mBEEF run on In12GaSn3 (P4/mmm), neutral In vacancy (site 3 of 5), 32-atom cell finished: density of states within about 0.4 eV of the Fermi energy = 0.475 states/eV per atom
HSE run on Fe2TlS2 (I4/mmm), H_i^{0} center, supercell of 25 atoms finished: density of states within about 0.4 eV of the Fermi energy = 0.291 states/eV per atom
TM run on TaMoRu3Pt3 (P-6m2), Co_Pt center, 1 in every 9 substituted finished: density of states within about 0.4 eV of the Fermi energy = 0.651 states/eV per atom
HSE run on AuCu2Sn3 (P6_3/mmc) finished: density of states within about 0.4 eV of the Fermi energy = 0.264 states/eV per atom
rVV10 run on 4Ha-TaSe2, Bi_Se center (site 3 of 4), 1 in every 24 substituted finished: density of states within about 0.4 eV of the Fermi energy = 0.713 states/eV per atom
optB88-vdW run on La3SnO3 (P-1), As_O center (site 3 of 3), 1 in every 12 substituted finished: density of states within about 0.4 eV of the Fermi energy = 0.221 states/eV per atom
r²SCAN run on Mg2RhAl3 (R-3m), Ir_Rh center, 25% Ir doping finished: density of states within about 0.4 eV of the Fermi energy = 0.338 states/eV per atom
DFT-LDA run on TiPtAuCu (I-4m2), V_Au^{0} center, supercell of 32 atoms finished: density of states within about 0.4 eV of the Fermi energy = 0.696 states/eV per atom
WC run on LaHf2Ir2 (I4/mmm), Pt_Ir center, 25% Pt doping finished: density of states within about 0.4 eV of the Fermi energy = 0.771 states/eV per atom
r2SCAN+SOC run on ZrMoN2 (P-6m2) finished: density of states within about 0.4 eV of the Fermi energy = 0.386 states/eV per atom
rVV10 run on TaW2MoSe8 (P-6m2), V_Se^{0} center (site 2 of 4), supercell of 36 atoms finished: density of states within about 0.4 eV of the Fermi energy = 0.257 states/eV per atom
WC run on K2OsBr6 (Fm-3m) finished: density of states within about 0.4 eV of the Fermi energy = 0.450 states/eV per atom, electron spin polarization in an energy window around EF = -68.84 %, largest atomic spin magnetic moment = 1.284 μB
HSE run on ScTe (P6_3/mmc), B_Te center (site 2 of 2), 1 in every 16 substituted finished: density of states within about 0.4 eV of the Fermi energy = 0.445 states/eV per atom
v2-sregTM run on CaNbSi2O7 (C2), V_O^{0} center (site 1 of 4), supercell of 33 atoms finished: density of states within about 0.4 eV of the Fermi energy = 0.572 states/eV per atom
GGA-PBEsol run on PtSi2 (Pnnm), Ir_Pt center, 1 in every 8 substituted finished: density of states within about 0.4 eV of the Fermi energy = 0.331 states/eV per atom
r²SCAN run on Ca2PtZn3Ga4 (P-4m2), Sr_Ca center, 1 in every 8 substituted (remark: doubtful) finished: density of states within about 0.4 eV of the Fermi energy = 0.364 states/eV per atom
r²SCAN run on ScGe2 (C2/c), V_Ge^{0} center (site 1 of 3), supercell of 48 atoms finished: density of states within about 0.4 eV of the Fermi energy = 0.413 states/eV per atom
r²SCAN run on Ta2NbFe9 (R-3m), Nb_Fe^{0} center (site 2 of 3), supercell of 36 atoms finished: density of states within about 0.4 eV of the Fermi energy = 0.816 states/eV per atom, electron spin polarization in an energy window around EF = -0.08 %, net μ_spin per cell = 50.69 μB, largest atomic spin magnetic moment = 2.521 μB
r2SCAN-L run on NbRuPt2 (P4/mmm) finished: density of states within about 0.4 eV of the Fermi energy = 0.604 states/eV per atom
HSE run on Ca2N (R-3m) finished: density of states within about 0.4 eV of the Fermi energy = 0.225 states/eV per atom
rev-vdW-DF2 run on HfPt6Ga (P4/mmm), V_Pt^{0} center (next to 4 Ga and 8 Pt), supercell of 32 atoms finished: density of states within about 0.4 eV of the Fermi energy = 0.461 states/eV per atom
DFT-LDA run on U3Au3Sn4 (I-43d), neutral Sn vacancy, 40-atom cell (remark: not the ground state) finished: density of states within about 0.4 eV of the Fermi energy = 2.367 states/eV per atom, electron spin polarization in an energy window around EF = 75.43 %, net μ_spin per cell = 21.89 μB, largest atomic spin magnetic moment = 1.804 μB
r²SCAN run on CaZn2Ga3 (P6/mmm), Al_Zn center, 1 in every 12 substituted finished: density of states within about 0.4 eV of the Fermi energy = 0.319 states/eV per atom
rMS-RPBEl run on TiAl3 (I4/mmm), Sc_Al center (site 2 of 5), 8.33% Sc doping finished: density of states within about 0.4 eV of the Fermi energy = 0.515 states/eV per atom